- SiH3F adsorbed on the Si-terminated NiSi2(111) surface: rev-vdW-DF2 d(F–Si) in the adsorbate 1.61 Å, d(Si–H) in the adsorbate 1.49 Å
- SiF2I2 on the Si-terminated C49-TiSi2(021) surface (a < c < b): rev-vdW-DF2 d(F–Si) in the adsorbate 1.59 Å, d(Si–I) in the adsorbate 2.43 Å
- SiCl2F2 adsorbed on Si-terminated PtSi(011) (axes b < a < c): rev-vdW-DF2 d(F–Si) in the adsorbate 1.58 Å, d(Si–Cl) in the adsorbate 2.02 Å